[HSE06 hybrid DFT] Ca2AgCu3Sn4 (C222), zirconium on the calcium site, sublattice concentration 1/6 (remark: doubtful): substitution energy E_sub = 1.28 eV